| Formula | Symmetry | Method | Remark | Magnetic moment per atom [μB per atom] |
|---|---|---|---|---|
| cubic Co2Mn3 | #213 | DFT (r2SCAN) | - | 2.1 |
| orthorhombic HgErRbTe3 | #63 | HSE06+D3 | 4f moments left out | 0.0 |
| cubic GaLa3C | #221 | DFT (r2SCAN) | - | 0.0 |
| In17GaAl18P36 | Pm | r2SCANh | - | 0.0 |
| orthorhombic BaLi2Si | #59 | r2SCAN+rVV10 | - | 0.0 |
| tetragonal Bi2PdLa | #129 | r2SCAN+rVV10 | - | 0.0 |
| Sc2NbNi9 | P63/mmc | DFT (r2SCAN) | - | 0.0 |
| triclinic URb2Si4O12 | #2 | r2SCAN+rVV10 | - | 0.0 |